DFT results

At the rev-vdW-DF2 level, a 5-layer stack of WSe2 in AbA CaC AbA BaB AcA stacking (sites lettered from the bottom, anions in capitals) (remark: not checked against measurements) shows an atom-averaged electrostatic potential of layer 2 minus that of layer 1 (counting from the bottom) of 60.6 mV, an atom-averaged electrostatic potential of layer 3 minus that of layer 2 (counting from the bottom) of -51.1 mV, an atom-averaged electrostatic potential of layer 4 minus that of layer 3 (counting from the bottom) of -1.6 mV and an atom-averaged electrostatic potential of layer 5 minus that of layer 4 (counting from the bottom) of -61.1 mV.
At the rev-vdW-DF2 level, a 4-layer stack of BN in Ab Bc Cb Bc stacking (registry given bottom first, anions in caps) (remark: not checked against measurements) shows an atom-averaged electrostatic potential of layer 2 minus that of layer 1 (counting from the bottom) of 160.8 mV, an atom-averaged electrostatic potential of layer 3 minus that of layer 2 (counting from the bottom) of 4.5 mV and an atom-averaged electrostatic potential of layer 4 minus that of layer 3 (counting from the bottom) of -28.2 mV.
According to rev-vdW-DF2 with spin-orbit coupling, a 5-layer stack of WS2 in AbA BcB CaC BcB AbA stacking (registry given bottom first, anions in caps) (remark: not checked against measurements) has an atom-averaged electrostatic potential of layer 2 minus that of layer 1 (counting from the bottom) of -51.8 mV, an atom-averaged electrostatic potential of layer 3 minus that of layer 2 (counting from the bottom) of -59.7 mV, an atom-averaged electrostatic potential of layer 4 minus that of layer 3 (counting from the bottom) of 59.7 mV and an atom-averaged electrostatic potential of layer 5 minus that of layer 4 (counting from the bottom) of 51.8 mV.
According to optB86b-vdW, a 5-layer stack of MoS2 in AbA CaC AbA BaB AbA stacking (registry given bottom first, anions in caps) (remark: not checked against measurements) has an atom-averaged electrostatic potential of layer 2 minus that of layer 1 (counting from the bottom) of 65.3 mV, an atom-averaged electrostatic potential of layer 3 minus that of layer 2 (counting from the bottom) of -58.1 mV, an atom-averaged electrostatic potential of layer 4 minus that of layer 3 (counting from the bottom) of -1.6 mV and an atom-averaged electrostatic potential of layer 5 minus that of layer 4 (counting from the bottom) of -7.6 mV.